{"compound": "Si3AsP2", "system": "freestanding sheet", "method": "HSE06 hybrid DFT", "calculated Eg [eV]": 2.34}
{"compound": "Sn2GeSe6", "space_group": "P-31m", "system": "freestanding sheet, 2 layers", "method": "HSE06@PBE", "calculated Eg [eV]": 0.88}